r²SCAN with HSE06 band edges predicts that a S_i center in HgS2Zn [Cm, no. 8] (remark: further charges may be stable) has an E(2+/0) - E_VBM of 0.69 eV and an E_CBM - E(2+/0) of 0.83 eV.

r²SCAN+rVV10 with HSE06 band edges predicts that S9Sb8Se3 [P-1, no. 2] has a p-type doping limit above the VBM of 0.20 eV and an n-type doping limit below the CBM of 0.41 eV.

r²SCAN+rVV10 with HSE06 band edges predicts that a H_i center in 2H epsilon-gallium selenide has an E(+/-) - E_VBM of 0.74 eV and an E_CBM - E(+/-) of 1.10 eV.

DFT-HSE06 predicts that the V_Hf–Li_i complex in m-hafnium oxide (remark: the atom fills the vacancy) has an E(-/3-) - E_VBM of 1.70 eV and an E_CBM - E(-/3-) of 3.98 eV.